DFT (r2SCAN) run on MgTa₃B₈ [P6/mmm], Ca_{Mg} center, sublattice concentration 1/4 finished: a = 3.082 Å, cell length c = 13.70 Å, mean distance between the dopant and its 12 nearest neighbours = 2.594 Å, volumetric strain based on volume per atom = 1.594 %
DFT (r2SCAN) run on Rb₂AcYSe₄ [P2/m], I_{Se} center (next to 2 Ac, 3 Rb and 1 Y), sublattice concentration 1/16 finished: a = 7.679 Å, b = 4.410 Å, cell length c = 8.416 Å, mean distance between the dopant and its 6 nearest neighbours = 3.427 Å, volumetric strain based on volume per atom = 0.794 %
DFT (r2SCAN) run on YScPt2 [P21/m] finished: a = 5.736 Å, b = 4.524 Å, cell length c = 6.572 Å
DFT (r2SCAN) run on Ca₂YAu₃ [C2/m], La_{Y} center, sublattice concentration 1/4 finished: a = 5.094 Å, b = 15.42 Å, cell length c = 3.610 Å, mean distance between the dopant and its 8 nearest neighbours = 3.157 Å, volumetric strain based on volume per atom = 1.524 %
r2SCAN+D3(BJ) run on 1T-niobium disulfide, Si_{S} center, sublattice concentration 1/18 finished: a = 3.371 Å, cell length c = 5.783 Å, mean distance between the dopant and its 3 nearest neighbours = 2.566 Å, volumetric strain based on volume per atom = -1.571 %
DFT (r2SCAN) run on wurtzite-derived Mg₂PN₃, In_{Mg} center, sublattice concentration 1/16 finished: a = 9.776 Å, b = 5.675 Å, cell length c = 4.754 Å, mean distance between the dopant and its 4 nearest neighbours = 2.321 Å, volumetric strain based on volume per atom = 1.937 %
DFT (r2SCAN) run on SrPt₂CuSi₂ [P3̄m1], As_{Si} center, sublattice concentration 1/8 finished: a = 4.169 Å, cell length c = 7.284 Å, mean distance between the dopant and its 7 nearest neighbours = 2.758 Å, volumetric strain based on volume per atom = 0.553 %
DFT (r2SCAN) run on wurtzite cadmium sulphide [P6₃mc], I_{S} center, sublattice concentration 1/24 finished: a = 4.193 Å, cell length c = 6.836 Å, mean distance between the dopant and its 4 nearest neighbours = 3.000 Å, volumetric strain based on volume per atom = 2.446 %
DFT (r2SCAN) run on Cd₃Sn₄HgTe₈ [C2/m] finished: a = 15.11 Å, b = 8.843 Å, cell length c = 7.656 Å
DFT-PBEsol run on D024 TiPd3 [P63/mmc] finished: a = 5.471 Å, cell length c = 8.926 Å; vs experiment: a = 5.489, c = 8.964 Å (DO24)
DFT (r2SCAN) run on RaMg₂S₃ [Immm] finished: a = 4.206 Å, b = 5.250 Å, cell length c = 13.00 Å
DFT (r2SCAN) run on HgZn5Se6 [R3] finished: a = 7.029 Å, cell length c = 20.00 Å
DFT (r2SCAN) run on CoPSe [P21/c], S substituting for P, 1 in 8 finished: a = 5.804 Å, b = 5.578 Å, cell length c = 5.748 Å, mean distance between the dopant and its 4 nearest neighbours = 2.273 Å, volumetric strain based on volume per atom = 0.593 %
DFT (r2SCAN) run on zircon-type yttrium orthovanadate, Lu_{V} center, sublattice concentration 1/6 finished: a = 7.138 Å, cell length c = 6.389 Å, mean distance between the dopant and its 4 nearest neighbours = 2.061 Å, volumetric strain based on volume per atom = 1.570 %
DFT (r2SCAN) run on IrNiGe₂Si₂ [R3̄m], Al_{Ge} center, sublattice concentration 1/8 finished: a = 3.987 Å, cell length c = 19.82 Å, mean distance between the dopant and its 4 nearest neighbours = 2.459 Å, volumetric strain based on volume per atom = -0.379 %
DFT-PBEsol run on InGaAsSb [I212121], Ge substituting for As, 25% Ge finished: a = 6.069 Å, b = 6.067 Å, cell length c = 12.27 Å, mean distance between the dopant and its 4 nearest neighbours = 2.537 Å, volumetric strain based on volume per atom = -0.138 %
DFT (r2SCAN) run on stannite Cu2CdSnS4 [I-42m], Te substituting for Cu, 1 in 8 finished: a = 5.590 Å, cell length c = 11.17 Å, mean distance between the dopant and its 4 nearest neighbours = 2.805 Å, volumetric strain based on volume per atom = 2.912 %
DFT-PBEsol run on MnFe₂Ge [Fm3̄m] finished: a = 5.614 Å, volumetric mass density = 8.982 g/cm^3, avg. NN distance rNN = 2.431 Å, minimum nearest-neighbour distance = 2.431 Å
hybrid DFT (HSE06) run on KTl₂F₇ [Cmmm] finished: a = 6.900 Å, b = 11.20 Å, cell length c = 4.319 Å, volumetric mass density = 5.778 g/cm^3, avg. NN distance rNN = 2.273 Å, average distance from Tl to its 7 nearest neighbors = 2.210 Å
DFT (r2SCAN) run on CaPt₃B [P6̄m2], C_{B} center, sublattice concentration 1/6 finished: a = 5.463 Å, cell length c = 2.988 Å, mean distance between the dopant and its 6 nearest neighbours = 2.157 Å, volumetric strain based on volume per atom = -0.250 %
DFT (r2SCAN) run on Sc4InAlN6 [Pm] finished: a = 5.458 Å, b = 3.170 Å, cell length c = 7.752 Å
hybrid DFT (HSE06) run on zircon-type scandium vanadate [I4₁/amd], Na_{V} center, sublattice concentration 1/8 finished: a = 6.847 Å, cell length c = 6.145 Å, mean distance between the dopant and its 4 nearest neighbours = 2.157 Å, volumetric strain based on volume per atom = 2.916 %
hybrid DFT (HSE06) run on KAcSeTe [R3m] finished: a = 4.693 Å, cell length c = 23.96 Å, volumetric mass density = 5.153 g/cm^3, avg. NN distance rNN = 3.272 Å, minimum nearest-neighbour distance = 3.137 Å
DFT (r2SCAN) run on Co2Ga2Sn [P-3m1], Si substituting for Ga, 16.7% Si finished: a = 4.174 Å, cell length c = 4.832 Å, mean distance between the dopant and its 11 nearest neighbours = 2.685 Å, volumetric strain based on volume per atom = -1.295 %